Computed values

Compound  Space group  Case  Functional  Remark  Result
HfN  Fm3̄m, No. 225  under uniaxial tension along [111], all other stress components relaxed  r2SCAN meta-GGA  -  minimum phonon frequency over q-points commensurate with a small supercell at a tensile strain of 15% (excluding acoustic modes at Γ, imaginary given as negative) 2.24 THz; minimum phonon frequency over q-points commensurate with a small supercell at a tensile strain of 17.5% (excluding acoustic modes at Γ, imaginary given as negative) 1.83 THz
TaN  P6̄2m, No. 189  ε-phase, tensile loading axis [0001], lateral and shear stresses relaxed  r2SCAN meta-GGA  past the first instability in r2SCAN  minimum phonon frequency over q-points commensurate with a small supercell at a tensile strain of 20% (excluding acoustic modes at Γ, imaginary given as negative) -4.59 THz; minimum phonon frequency over q-points commensurate with a small supercell at a tensile strain of 22.5% (excluding acoustic modes at Γ, imaginary given as negative) -7.20 THz; minimum phonon frequency over q-points commensurate with a small supercell at a tensile strain of 25% (excluding acoustic modes at Γ, imaginary given as negative) -9.19 THz; minimum phonon frequency over q-points commensurate with a small supercell at a tensile strain of 27.5% (excluding acoustic modes at Γ, imaginary given as negative) -10.85 THz